{"formula": "ordered NaIn0.5Ga0.5Se2", "sg": "I-4, No. 82", "xc": "AK13", "mean electronic relative permittivity": 4.159, "long-wavelength refractive index (mean over directions)": 2.039, "birefringence (extraordinary less ordinary index)": 0.018}
{"formula": "Ca1 N1 Ru1", "sg": "P4_2/mmc, No. 131", "xc": "PBEsol", "elastic constant C33 [GPa]": 121.4, "elastic constant C44 [GPa]": 50.54, "Poisson's ratio (Hill average)": 0.270, "longitudinal speed of sound in a polycrystal [km/s]": 6.307, "transverse speed of sound in a polycrystal [km/s]": 3.538, "elastic Debye temperature [K]": 471.4}
{"formula": "delta′-NbN", "case": "-0.8% uniaxial strain along [0001]", "xc": "PBEsol", "resistivity times mean free path, ρλ (in the basal plane) [10⁻¹⁶ Ω m²]": 22.83, "resistivity times mean free path, ρλ (along c) [10⁻¹⁶ Ω m²]": 15.42, "energy relative to the unstrained cell [meV/atom]": 1.203, "uniaxial stress, positive in tension [GPa]": -4.648}
{"formula": "Co1 Fe1 Mn2 Ni8", "sg": "Fmmm, No. 69", "xc": "PBEsol", "remark": "not the ground state", "density of states within about 0.4 eV of the Fermi level [states/eV per atom]": 1.314, "spin polarisation near the Fermi level [%]": 2.26, "shear modulus (Hill average) [GPa]": 103.3, "Young's modulus (Hill average) [GPa]": 262.4, "highest zone-centre vibration of the computed cell [cm⁻¹]": 304.6, "largest spin moment on one atom [μB]": 2.712}
{"formula": "MoO2", "sg": "Fm-3m", "xc": "SOGGA", "largest spin moment on one atom [μB]": 1.782}
{"formula": "B1 La1 Rh2 Ru1", "sg": "P4/mmm, No. 123", "xc": "MACE-MPA-0 (machine-learned potential)", "shear modulus (Hill average) [GPa]": 59.17, "Young's modulus (Hill average) [GPa]": 157.5, "elastic constant C11 [GPa]": 262.3, "elastic constant C12 [GPa]": 97.71, "elastic constant C13 [GPa]": 101.8, "elastic constant C33 [GPa]": 267.1}
{"formula": "Be1 S2 Zn1", "sg": "P-4m2, No. 115", "xc": "PBEsol", "elastic constant C13 [GPa]": 68.14, "elastic constant C33 [GPa]": 133.9, "elastic constant C44 [GPa]": 61.05, "Poisson's ratio (Hill average)": 0.276, "longitudinal speed of sound in a polycrystal [km/s]": 6.578, "transverse speed of sound in a polycrystal [km/s]": 3.662}
{"formula": "Cd2 Ru1 Zr3", "sg": "P4/mmm, No. 123", "xc": "PET-OMat-S (machine-learned potential)", "bulk modulus [GPa]": 102}
{"formula": "Au1 Ca2 Cu1 P2", "sg": "P-6m2, No. 187", "xc": "LDA", "volume [Å³ per atom]": 18.7}
{"formula": "Ni1 Pt1 Ta10", "sg": "C2/m, No. 12", "xc": "PBEsol", "bulk modulus [GPa]": 222}
{"formula": "ZnSnF6", "sg": "R-3", "xc": "HSE06", "remark": "without LO-TO splitting", "highest zone-center phonon [cm⁻¹]": 636}
{"formula": "ordered Mg0.5Zn0.5PtO3", "sg": "R3, No. 146", "xc": "PBEsol", "volume [Å³ per atom]": 10.5}
{"formula": "perovskite KMgF3", "sg": "Pm-3m", "case": "+2.25% shear strain between [001] and [110]", "xc": "PBEsol", "energy relative to the unstrained cell [meV/atom]": 0.904, "shear stress [GPa]": 1.042}
{"formula": "LiAgMoO4", "sg": "I-4", "xc": "BEEF-vdW", "remark": "without LO-TO splitting", "highest zone-center phonon [cm⁻¹]": 850}
{"formula": "Cr1 Li2 S4 Ti1", "sg": "P2/m, No. 10", "xc": "PBEsol", "remark": "without LO-TO splitting", "highest zone-center phonon [cm⁻¹]": 379}
{"formula": "ordered YTa0.5Nb0.5Se4", "sg": "C2, No. 5", "xc": "PBEsol", "remark": "without LO-TO splitting", "highest zone-center phonon [cm⁻¹]": 273}
{"formula": "SiGe", "sg": "R-3m", "case": "+2% biaxial strain in the (11-20) plane", "xc": "r²SCAN", "lattice constant c [Å]": 39.25, "density [g/cm³]": 3.784, "mean distance to the nearest neighbour [Å]": 2.418, "shortest distance from Ge to its first shell of neighbours [Å]": 2.437, "longest distance from Ge to its first shell of neighbours [Å]": 2.488, "strain normal to the (11-20) plane [%]": -0.785}
{"formula": "Sr2CdSn3", "sg": "Cm", "xc": "PBEsol", "phonon-limited resistivity at 300 K [μΩ cm]": 88.7}
{"formula": "Ag1 Au1 P1 Sb1 Sr2", "sg": "Cm, No. 8", "xc": "PET-OMAD-S (machine-learned potential)", "shear modulus (Hill average) [GPa]": 32.78, "Young's modulus (Hill average) [GPa]": 82.24, "highest zone-centre vibration of the computed cell [cm⁻¹]": 245.8, "energy of mixing from Sr2Ag2PSb and Sr2Au2PSb in the P-6m2 structure [meV/atom]": 1.595, "Poisson's ratio (Hill average)": 0.254, "longitudinal speed of sound in a polycrystal [km/s]": 3.775}
{"formula": "Ag1 Li1 Te1", "sg": "F-43m, No. 216", "xc": "PBEsol", "lowest optical phonon at the zone centre (negative if imaginary) [cm⁻¹]": 123.1}
{"formula": "Cu1 I5 Na1 Rb3", "sg": "Imm2, No. 44", "xc": "AM05", "electron effective mass [electron masses]": 0.29}
{"formula": "Nb5 W1", "sg": "C2/m, No. 12", "case": "on the lattice of WMo5", "xc": "PBEsol", "lowest optical phonon at the zone centre (negative if imaginary) [cm⁻¹]": 154.1}
{"formula": "scrutinyite (PbO2)", "case": "+1.2% shear strain between [001] and [100]", "xc": "PET-MAD-S 1.6 (machine-learned potential)", "energy relative to the unstrained cell [meV/atom]": 0.327, "shear stress [GPa]": 0.636}
{"formula": "Mg1 S1 Se2 Zn2", "sg": "Cm, No. 8", "case": "on the lattice of CdZn2SSe2", "xc": "MGGAC", "theoretical band gap [eV]": 3.05}